Computed values

When a neutral S-on-P antisite defect in NbPS [Immm, orthorhombic] (cell size N_atoms = 30) is calculated with GGA-PBE, the density of states within about 0.4 eV of the Fermi level is 0.537 states/eV per atom.